crystal & symmetry & case & measured & theory & calculated band gap [eV] \\
\hline
CuPt-ordered AlAs$_2$Ga & - & (11$\bar{2}$0) slab, 6.0 Å film & - & LDA & 0.20 \\
gamma-lithium aluminum oxide & - & (0 0 1) slab, 7.8 Å film & - & PBEsol & 3.78 \\
In$_8$SSe$_3$Te$_4$ & - & free-standing 2D crystal & - & r2SCAN & 1.51 \\
tetragonal O$_2$PbSn & P4/nmm, tetragonal & free-standing 2D crystal, 4 layers & - & PBE+D3(BJ) & 0.79 \\
trigonal Co$_2$Rh & P$\bar{3}$m1, trigonal & (10$\bar{1}$0) slab, 6.8 Å film & - & PBE & 0.00 \\
In$_2$Pt & - & (111) surface slab, about 15 Å thick & - & PBE & 0.00 \\
rhombohedral Mo$_4$SSe$_7$ & R3m, rhombohedral & free-standing 2D crystal, 1 layer & - & LDA & 1.50 \\
tetragonal CoGePd & P4/nmm, tetragonal & (1 0 0) slab, 8.9 Å film & - & PBEsol & 0.00 \\
orthorhombic Cd$_2$PbS$_3$ & Imm2, orthorhombic & (1 0 0) slab, 8.4 Å film & - & HSE06@PBE & 2.54 \\
ε-tricopper antimonide & Pmmn, orthorhombic & (1 0 0) slab, 6.4 Å film & - & PBE & 0.00 \\
monoclinic Mg$_3$SeTe$_2$ & C2/m, monoclinic & - & - & HSEsol & 1.15 \\
B2 rubidium chloride & - & - & RbCl (rocksalt, Fm-3m): band gap = 8.2 eV (80 K, direct, Γ15(3/2)-Γ1 interband threshold, optical absorption) & LAK & 6.07 \\
In2ScGaAl4N8 & Cm & - & - & PBE & 1.91 \\
γ-CuTi & - & (1 1 0) slab, 8.8 Å film & - & PBE & 0.00 \\
wurtzite aluminum arsenide & P6$_3$mc, hexagonal & (11$\bar{2}$0) slab, 10.0 Å film & bulk AlAs (zincblende, F-43m): band gap = 2.13 eV (300 K, indirect) & PBE & 1.55 \\
TiSiO4 & Cmmm & (010) surface, 6.4 Å film & - & LDA & 1.28 \\